Zr2TaMoC4 (zirconium tantalum molybdenum carbide) (space group R3m, no. 160) by optB88-vdW => electronic density of states near the Fermi level (within about 0.2 eV) 0.345 states/eV per atom
Ba2SrPbSe4 (barium strontium lead selenide) (space group P2/m, no. 10), neutral Sr_Ba (site 1 of 2), relative to the pure elements, supercell of 32 atoms by r2SCAN+rVV10 (remark: doubtful: it includes the strain energy of another functional's geometry) => formation enthalpy 0.09 eV
NbMoSi (niobium molybdenum silicide) (space group P-62m, no. 189), (10-10) surface plane, 11.9 Å slab by HSE06 => theoretical band gap 0.00 eV
Pt-Pd compound PtPd3 (space group P-6m2, no. 187), Au_Pt, 25% Au-doped by mBEEF => electronic density of states near the Fermi level (within about 0.4 eV) 1.594 states/eV per atom
GaBP2 (space group Pmc21, no. 26) by mBEEF => theoretical largest gap near E_F 0.675 eV, theoretical energy separation between the highest filled and lowest empty states 0.675 eV
Ra2Sn (space group Fm-3m), (111) surface, 19.6 Å film by WC => electronic density of states near the Fermi level (within about 0.2 eV) 0.506 states/eV per atom
Ca2Ru2O7 (space group I41/amd), Se substituting for Ru, 1 in 8 by PBEsol => ΔE_sub 1.31 eV
Hf-Zr-Co compound Hf3ZrCo4 (space group R-3m, no. 166) by PBEsol+DMFT => largest paramagnetic-state d-shell local moment at long times 0.552 Bohr magnetons, largest instantaneous d-shell magnetic moment 1.511 Bohr magnetons
InSn2Sb (indium tin antimonide) (space group I-42d, no. 122), (110) surface plane, 7.0 Å slab by mBEEF (remark: doubtful: it includes the strain energy of another functional's geometry) => surface energy γ 0.48 J m⁻²
Fe-Ir-Al compound Fe4IrAl5 (space group P4/mmm, no. 123), (110) surface plane, 4.1 Å slab by MACE-MPA-0 (machine-learned potential) => surface energy γ 1.67 J m⁻²
Nb-Pt-Ag-Pd compound NbPtAg3Pd (space group Pm, no. 6) by PBEsol => cell volume per atom 16.0 Å³/atom
Zr6C3N2 (space group C2/m), neutral C vacancy (site 1 of 2), 33-atom cell, from the pure elements by OFR2 (remark: doubtful: it includes the strain energy of another functional's geometry) => formation enthalpy 2.89 eV